EAM (force field) predicts that Al3Pt (No. 11) (remark: doubtful: it relaxed to a cell whose proportions differ from the given one's by over 8%) has a cell volume per atom of 15.5 Å3/atom.
r2SCAN predicts that AuSnSb2 (Cmmm) has a cell volume per atom of 25.8 Å3/atom.
HSE06 predicts that NaBa4CuC2O10 (I-42m) (at 12 GPa) has a cell volume per atom of 12.9 Å3/atom.
TM gives Al4GaAsSb4 (No. 160) (-3% isotropic strain within the (0001) plane) (remark: doubtful: the cell isn't fully relaxed) a cell volume per atom of 26.6 Å3/atom.